[DFT-r2SCAN] amorphous Ga2O3, Ga atom (neighbours O at 1.85, 1.89 and 1.98 Å; nearest metal Ga at 3.14 Å; 2.42 Å from the defect) with the most spin in its sphere at an O vacancy holding one H (charge 0; as H on metal; the missing O was bonded to 3 Ga; nearest metals Ga at 2.2 Å, Ga at 2.4 Å, Ga at 2.6 Å, Ga at 3.1 Å and Ga at 3.3 Å) (remark: not checked against measurements; a learned potential made the glass; this method's Ga and In couplings were 30 to 70% too small in two measured radicals; the isotropic part lacks core polarization; this form is never the stable one in HSE06): ⁶⁹Ga Fermi-contact hyperfine constant = 4530 MHz, smallest-magnitude principal value of the ⁶⁹Ga hyperfine tensor = 4445 MHz, ⁶⁹Ga hyperfine principal value (intermediate in magnitude) = 4446 MHz, ⁶⁹Ga hyperfine tensor eigenvalue of greatest magnitude = 4699 MHz
[LAK on r2SCAN geometries] amorphous InGaZnO_x (In/Ga/Zn molar ratio 1/4/1), Ga atom (neighbours O at 1.86, 1.86, 1.93, 1.95 and 1.98 Å; nearest metal In at 2.99 Å; 2.12 Å from the defect) at an O vacancy (charge +1; the missing O was bonded to 1 In and 3 Ga; nearest metals Ga at 1.8 Å, Ga at 2.1 Å, Ga at 2.5 Å, In at 2.5 Å and Ga at 3.2 Å) (remark: not checked against measurements; a learned potential made the glass; the isotropic part lacks core polarization; this form is never the stable one in HSE06): ⁶⁹Ga Fermi-contact hyperfine constant = -5.5 MHz, smallest-magnitude principal value of the ⁶⁹Ga hyperfine tensor = 0.7 MHz, ⁶⁹Ga hyperfine principal value (intermediate in magnitude) = -8.4 MHz, ⁶⁹Ga hyperfine tensor eigenvalue of greatest magnitude = -9.0 MHz
[DFT-r2SCAN] amorphous Ga-Zn-O with Ga:Zn = 5:1, Ga atom (neighbours O at 1.84, 1.87, 1.91, 1.97 and 2.08 Å; nearest metal Ga at 2.89 Å; 4.48 Å from the defect) at an O vacancy (charge +1; the missing O was bonded to 1 Ga and 2 Zn; nearest metals Ga at 1.9 Å, Zn at 2.3 Å, Zn at 2.5 Å, Ga at 3.3 Å and Ga at 3.5 Å) (remark: not checked against measurements; a learned potential made the glass; this method's Ga and In couplings were 30 to 70% too small in two measured radicals; the isotropic part lacks core polarization; this form is never the stable one in HSE06): ⁶⁹Ga Fermi-contact hyperfine constant = 39.8 MHz, smallest-magnitude principal value of the ⁶⁹Ga hyperfine tensor = 37.7 MHz, ⁶⁹Ga hyperfine principal value (intermediate in magnitude) = 38.5 MHz, ⁶⁹Ga hyperfine tensor eigenvalue of greatest magnitude = 43.2 MHz
[LAK on r2SCAN geometries] amorphous InGaZnO_x (In/Ga/Zn molar ratio 1/3/6), Ga atom (neighbours O at 1.84, 1.86 and 1.90 Å; nearest metal Zn at 2.68 Å; 3.86 Å from the defect) with the most spin in its sphere at an O vacancy holding one H (charge 0; as H on metal; the missing O was bonded to 1 Ga and 3 Zn; nearest metals Ga at 1.8 Å, Zn at 2.0 Å, Zn at 2.0 Å, Zn at 2.6 Å and In at 3.3 Å) (remark: not checked against measurements; a learned potential made the glass; the isotropic part lacks core polarization; this form is never the stable one in HSE06): ⁶⁹Ga Fermi-contact hyperfine constant = 2277 MHz, smallest-magnitude principal value of the ⁶⁹Ga hyperfine tensor = 2199 MHz, ⁶⁹Ga hyperfine principal value (intermediate in magnitude) = 2199 MHz, ⁶⁹Ga hyperfine tensor eigenvalue of greatest magnitude = 2433 MHz
[LAK on r2SCAN geometries] InGaZnO4 in a low-density amorphous state at 5.53 g/cm³, Ga atom (neighbours O at 1.84, 1.86 and 1.91 Å; nearest metal Zn at 2.70 Å; 1.58 Å from the defect) with the most spin in its sphere at an O vacancy (charge +1; the missing O was bonded to 2 Ga and 3 Zn; nearest metals Ga at 1.6 Å, Zn at 2.3 Å, Zn at 2.4 Å, Ga at 2.4 Å and Zn at 2.4 Å) (remark: not checked against measurements; a learned potential made the glass; the isotropic part lacks core polarization; this form is never the stable one in HSE06): ⁶⁹Ga Fermi-contact hyperfine constant = 1713 MHz, smallest-magnitude principal value of the ⁶⁹Ga hyperfine tensor = 1646 MHz, ⁶⁹Ga hyperfine principal value (intermediate in magnitude) = 1652 MHz, ⁶⁹Ga hyperfine tensor eigenvalue of greatest magnitude = 1842 MHz
[LAK on r2SCAN geometries] amorphous InGaZnO_x (In/Ga/Zn molar ratio 5/1/6), Ga atom (neighbours O at 1.86, 1.87 and 1.88 Å; nearest metal Zn at 2.79 Å; 1.86 Å from the defect) with the most spin in its sphere at an O vacancy (charge +1; the missing O was bonded to 1 In, 1 Ga and 1 Zn; nearest metals Zn at 1.7 Å, Ga at 1.9 Å, In at 2.7 Å, Zn at 3.3 Å and Zn at 3.3 Å) (remark: not checked against measurements; a learned potential made the glass; it may ionize in a larger cell; the isotropic part lacks core polarization; this form is never the stable one in HSE06): ⁶⁹Ga Fermi-contact hyperfine constant = 1567 MHz, smallest-magnitude principal value of the ⁶⁹Ga hyperfine tensor = 1504 MHz, ⁶⁹Ga hyperfine principal value (intermediate in magnitude) = 1506 MHz, ⁶⁹Ga hyperfine tensor eigenvalue of greatest magnitude = 1692 MHz
[HSE06 on r2SCAN geometries] amorphous Ga-Zn-O with Ga:Zn = 2:1, Ga atom (neighbours O at 1.87, 1.91, 1.95 and 2.01 Å; nearest metal Ga at 2.81 Å; 1.75 Å from the defect) with the most spin in its sphere at an O vacancy (charge +1; the missing O was bonded to 3 Ga; nearest metals Ga at 1.8 Å, Ga at 1.9 Å, Ga at 2.7 Å, Ga at 3.4 Å and Zn at 3.4 Å) (remark: not checked against measurements; a learned potential made the glass; this method's Ga and In couplings were 30 to 70% too small in two measured radicals; the isotropic part lacks core polarization; this form is never the stable one in HSE06): ⁶⁹Ga Fermi-contact hyperfine constant = 1376 MHz, smallest-magnitude principal value of the ⁶⁹Ga hyperfine tensor = 1332 MHz, ⁶⁹Ga hyperfine principal value (intermediate in magnitude) = 1334 MHz, ⁶⁹Ga hyperfine tensor eigenvalue of greatest magnitude = 1463 MHz
[LAK on r2SCAN geometries] amorphous InGaZnO_x (In/Ga/Zn molar ratio 2/1/1), Ga atom (neighbours O at 1.80, 1.90 and 1.98 Å; nearest metal In at 2.99 Å; 1.69 Å from the defect) with the most spin in its sphere at an O vacancy holding one H (charge 0; as H on metal; the missing O was bonded to 3 In and 1 Zn; nearest metals Ga at 1.7 Å, In at 1.8 Å, In at 2.3 Å, Zn at 2.9 Å and In at 3.6 Å) (remark: not checked against measurements; a learned potential made the glass; the isotropic part lacks core polarization; this form is never the stable one in HSE06): ⁶⁹Ga Fermi-contact hyperfine constant = 2490 MHz, smallest-magnitude principal value of the ⁶⁹Ga hyperfine tensor = 2415 MHz, ⁶⁹Ga hyperfine principal value (intermediate in magnitude) = 2419 MHz, ⁶⁹Ga hyperfine tensor eigenvalue of greatest magnitude = 2635 MHz